First-principles data

Within HISS, Rb substituting for Cs (18-fold site) in Cs6Fe2O5 (Cm) (1 in 12) is found to have a calculated widest gap near the Fermi level of 3.334 eV, a calculated gap between filled and empty levels of 3.334 eV, a net spin moment of the cell of 0.000 μB and a largest spin moment on one atom of 3.397 μB. Within DFT-PBEsol, a neutral Se monovacancy (site 2 of 3) in Pb₇S₃Se₃Te (Cm, #8) (42-atom supercell, referenced to the pure elements) (remark: doubtful: it relaxed to a cell whose proportions differ from the given one's by over 8%) is found to have a formation energy of 2.2 eV. An Au dopant on a Pt site (next to 8 Pt and 4 V) in Pt₆VTi (P4/mmm, #123) (1 out of 24) was studied in MACE-MPA-0 (machine-learned potential), where its substitution energy equals 0.9 eV. A C dopant on a N site in Zr₆Hf₃N (Cmc2₁, #36) (1 out of 4) was studied in DFT-r2SCAN, where its substitution energy equals 2.2 eV. Within DFT-PBEsol, a (001) film of GaHg₂CsSe₄ (ca. 9 Å thick, in the ordered crystal's own setting, outermost Hg sites occupied by Cd) is found to have an electron affinity of 3.9 eV. The (110) surface of RuNbO4 (I41md) (4.8 Å film) was studied in DFT-PBEsol (remark: doubtful), where its work function equals 6.4 eV. A neutral Rb vacancy in CsRbAuP (P21/m) (32-atom cell) was studied in DFT-r2SCAN, where its mean outward shift of the defect site's first shell of neighbours equals -0.045 Å and its largest shift of a host atom equals 0.673 Å. LuYSi₂ (Pm, #6) was studied in optPBE-vdW, where its volume equals 21 Å³ per atom. Within PET-OMat-S (machine-learned potential), the (001) face of Zn₂Ca₃Si₄ (C2/m, #12) (16.2 Å thick layer) is found to have a surface energy of 0.9 J/m². A neutral Zn-on-Cu antisite (14-fold site) in Cu3ZnAl2 (Imma) (24-atom cell, from the pure elements) was studied in DFT-HSE06 (remark: doubtful: it includes the strain energy of another functional's geometry), where its formation energy equals 1.1 eV. The (101̄0) face of Ca₂H₃Br (P3̄m1, #164) (10.0 Å thick layer) was studied in DFT-HSE06, where its surface energy equals 0.9 J/m². Within DFT-r2SCAN, the (100) face of InPd₂Np₂ (P4/mbm, #127) (3.8 Å thick layer) (remark: not the ground state) is found to have a surface energy of 1.2 J/m².